Calculated properties

At the SevenNet-l3i5 (machine-learned potential) level, NbCoNiAl (space group F-43m) (uniaxially strained by -1% along [111]) shows a lowest q = 0 optical phonon frequency ν_opt (minus sign if imaginary) of 40.26 cm-1. At the SevenNet-0 (machine-learned potential) level, Sc2ZnIn (space group Fm-3m) shows a lowest q = 0 optical phonon frequency ν_opt (minus sign if imaginary) of 61.43 cm-1. According to r²SCAN, wurtzite MgSe (space group P63mc) (+2.4% biaxial strain in the (10-10) plane) has a lowest q = 0 optical phonon frequency ν_opt (minus sign if imaginary) of 60.11 cm-1, a direction-averaged lattice contribution to the thermal conductivity at 300 K of 25.12 W/(m K), a κL (⊥ c, 300 K) of 24.29 W/(m K), a lattice thermal conductivity in the c direction at 300 K of 26.77 W/(m K) and a directionally averaged lattice thermal conductivity at 300 K without isotope scattering of 27.71 W/(m K). According to GGA-PBEsol, Sc2InAlN4 (space group C2/m) (-2.4% uniaxial strain along [100]) has a lowest q = 0 optical phonon frequency ν_opt (minus sign if imaginary) of 161.3 cm-1. At the r²SCAN level, Mg2Zn2S3Te (space group R3m) (+1.5% biaxial strain in the (0001) plane) shows a lowest q = 0 optical phonon frequency ν_opt (minus sign if imaginary) of 36.18 cm-1. At the CHGNet 0.3.0 (machine-learned potential) level, NbVB8 (space group C2/m) (pressure: 6 GPa) shows a lowest q = 0 optical phonon frequency ν_opt (minus sign if imaginary) of 114.2 cm-1. According to r²SCAN, RbIr2As2 (space group I4/mmm) has a lowest q = 0 optical phonon frequency ν_opt (minus sign if imaginary) of 72.13 cm-1. According to HSE, LiAg2SbS4 (space group I-4) has a lowest q = 0 optical phonon frequency ν_opt (minus sign if imaginary) of 35.13 cm-1. According to GGA-PBEsol, PdCu4As (space group F-43m) has a lowest q = 0 optical phonon frequency ν_opt (minus sign if imaginary) of -59.42 cm-1. At the GGA-PBEsol level, YPb2SbO6 (space group C2/m) ([001], [010] shear strain component = +3%) shows a lowest q = 0 optical phonon frequency ν_opt (minus sign if imaginary) of -34.66 cm-1. According to PET-OMAD-S (machine-learned potential), ZrAg5 (space group P-62m) has a lowest q = 0 optical phonon frequency ν_opt (minus sign if imaginary) of 71.96 cm-1. At the r²SCAN level, In3Al2N3Sb2 (space group R3m) shows a lowest q = 0 optical phonon frequency ν_opt (minus sign if imaginary) of 20.26 cm-1.